First-principles data

KGaSe2 (potassium gallium selenide) (space group #15), (001) facet, 16.1 Å slab by HSE06 hybrid DFT => calculated electronic band gap 3.4 eV